First-principles data

At the ωB97M-V//r2SCAN+rVV10 level, the etch step (*Si)SiF3 → *SiF + SiF2(g) (SiF2 leaving; once the site has reacted with 2 HF) on Si(100)-(2×1), with one H on each dimer atom (1.18 nm² cell) (remark: r2SCAN+rVV10 missed its lab check on barriers) shows an energy barrier of 2.11 eV, a transition-state energy relative to the adsorbed products of 0.57 eV and an overall activation barrier including product desorption (maximum energy increase from any state to a subsequent one) of 2.11 eV.
At the ωB97M-V//r2SCAN+rVV10 with a CCSD(T) cluster correction level, the etch step (*O)2Si(OH)2 + HF(g) → (*O)SiF(OH)2 + *OH (HF breaking the Si-O back bond, with a neighbouring group of the surface as the proton's relay) on α-quartz SiO2(0001) with 9.7 geminal silanols per nm² (1.44 nm² cell) (remark: r2SCAN+rVV10 missed its lab check on barriers; a higher saddle may lie on the way) shows an energy barrier from the adsorbed state of 1.92 eV, a transition-state energy relative to the separated reactants of 1.47 eV and an energy barrier for the back reaction of 0.93 eV.
At the rev-vdW-DF2//r2SCAN+rVV10 level, the reaction [C4H9S]* + Hf(OtBu)4 → OtBu* + [C4H9S]Hf(OtBu)3 (Hf(OtBu)4 = tetrakis(tert-butoxo)hafnium) at a full inhibitor layer of butanethiol (bound by BuSH + OH* → C4H9S* + H2O; 3.3 per nm²) on amorphous HfO2 with 6.7 OH per nm² (1.19 nm² cell) (remark: not checked against measurements; crowded by its periodic images; from a constrained structure, not a true saddle; one patch of a glass that a learned potential made) shows a reaction barrier from the adsorbed state of 2.13 eV.
According to rev-vdW-DF2//r2SCAN+rVV10, the reaction HexSH → C6H13S* + H* (by S-H scission; HexSH = hexanethiol) on amorphous Al2O3 with 7.2 OH per nm² (1.11 nm² cell) (remark: r2SCAN+rVV10 missed its lab check on barriers; crowded by its periodic images; one patch of a glass that a learned potential made; the slab has a lower form) has a reaction barrier from the adsorbed state of 0.77 eV.
At the r2SCAN+rVV10 level, the reaction SiHCl3(g) → SiHCl2* + Cl* (dissociative adsorption) at the two atoms of one dimer (bare Si and bare Si) on pseudomorphic Si0.5Ge0.5(001)-2×1 on the Si lattice (−2.0% strain), with co-adsorbed H on sites surrounding the reaction site (surface cell area 2.36 nm²) (remark: this method missed its lab check on barriers; one random arrangement of the alloy) shows an energy barrier measured from the adsorbed state of 0.25 eV, a transition-state energy relative to the separated reactants of -0.15 eV, an activation energy for the back reaction of 2.27 eV and an Ea,overall (largest energy increase from any state to a later one) of 0.25 eV.
According to HSE06-D3(BJ)//r2SCAN+rVV10, the etch step (*Ge)2(*GeH)GeH + H2O(g) → (*Ge)2(*GeH)Ge(OH) + H2(g) (H2O replacing H) on Ge(100)-2×1 with the dangling bond of every dimer atom saturated by one H (1.28 nm² supercell) (remark: r2SCAN+rVV10 missed its lab check on barriers) has an activation energy Ea with respect to the adsorbed reactant state of 1.96 eV, a transition-state energy relative to the separated reactants of 1.72 eV, a backward activation energy Ea,b (adsorbed products as reference) of 1.68 eV and an overall Ea (max. rise from any state to a later one, incl. desorption) of 1.96 eV.
According to r2SCAN+rVV10, the reaction C4H9* → C4H8 + H* at a full inhibitor layer of butanethiol (bound by BuSH → C4H9* + S* + ½ H2; 2.7 per nm²) on bare tungsten(110) (1.48 nm² surface unit cell) (remark: this method missed its lab check on layers' densities and losses) has a reaction barrier of 0.28 eV, an E_rxn, adsorbed final state of -0.02 eV, a reaction energy including product desorption of 1.29 eV and a reaction energy for desorption of the gaseous product of 1.31 eV.
According to ωB97M-V//r2SCAN+rVV10 with a CCSD(T) cluster correction, the reaction PH2* → PH* + H* (decomposition of an adsorbed fragment; the group's H moves to a surface C atom that is two bonds from its site) at two neighbouring atoms of a step's edge (C-PH2 and bare C) on 4H-SiC(0001) with single-bilayer steps and hydrogen passivation everywhere but the reaction site (surface cell area 2.62 nm²) (remark: r2SCAN+rVV10 missed its lab check on barriers) has an activation energy from the start of the reaction path of 0.69 eV and an activation energy for the back reaction of 1.79 eV.
At the optB88-vdW//r2SCAN+rVV10 level, the reaction Hacac → acac* + H* (by O-H scission; Hacac = acetylacetone (enol)) on a-WO3 with 4.1 OH/nm² (W native oxide model) (1.46 nm² surface unit cell) (remark: r2SCAN+rVV10 missed its lab check on barriers; from a constrained structure, not a true saddle; one patch of a glass that a learned potential made) shows a reaction barrier from the adsorbed state of 0.68 eV and a transition-state energy relative to the separated reactants of -0.50 eV.
According to r2SCAN+rVV10, the reaction Si-C + NH3 → Si-NH2 + H-C of one molecule with one Si-C bond in non-crystalline silicon oxycarbide containing 9 atom % C but no H (simulation cell Si42C10O64) (scission of one typical 1.89 Å bond, first shell of attacked Si: 3 O + 1 C, of departing C: 4 Si, Si–C–Si angles involving this bond 107°, 114° and 117°) (remark: barely checked against measurements; the glass is a bond-switching model; other bonds change too; probably about 0.2 eV too low, to judge by coupled cluster on molecules; includes the molecule's move from another atom, where it may react more easily) has a barrier height from the molecule's lowest-energy configuration adjacent to the bond of 2.85 eV.
At the r2SCAN+rVV10 level, the reaction AlMe2(OiPr) → C5H12AlO* + H* (by C-H scission; AlMe2(OiPr) = isopropoxodimethylaluminium) on bare copper(111) (0.88 nm² surface unit cell) (remark: this method missed its lab check on barriers) shows a reaction barrier from the adsorbed state of 0.81 eV and a transition-state energy relative to the separated reactants of -0.74 eV.
According to ωB97M-V//r2SCAN+rVV10, the ligand transfer O* + SF4 → O-SF3* + F*, which hands F to a top Mo atom (originally bonded to 6 O) on adsorbate-free α-MoO3(010) (surface unit cell of 1.29 nm²) (remark: not checked against measurements; a lower path may exist; the slab may be too thin) has an energy barrier from the adsorbed state of 0.97 eV, a transition-state energy relative to the separated reactants of 0.62 eV, an energy barrier for the back reaction of 0.07 eV and an Ea,overall (largest rise from any state to a later one) of 0.97 eV.